gas-phase ion-pair formation e⁻ + ZnMe(iBu) → ZnMe⁻ + iBu⁺ (rearranged) + e⁻; B2GP-PLYP-D3(BJ)//ωB97X-D3(BJ) (remark: not checked against measurements); 0 K thermochemical threshold energy: 8.64 eV
dissociative electron capture by gaseous TaO₂Br to give TaOBr⁻ and atomic oxygen; PBE0-D3(BJ)//ωB97X-D3(BJ) (remark: not checked against measurements); 0 K thermochemical threshold energy: 5.04 eV
gas-phase dissociative electron attachment e⁻ + ZnMeBr → ZnMe⁻ + Br; r²SCAN-D4//ωB97X-D3(BJ) (remark: not checked against measurements); 0 K thermochemical threshold energy: 3.40 eV
dissociative electron capture by gaseous IrOBr₃ to give IrBr₃⁻ and atomic oxygen; CCSD(T)//ωB97X-D3(BJ) (remark: not checked against measurements; a large triples correction; a ground state's spin is unsure); 0 K thermochemical threshold energy: 0.67 eV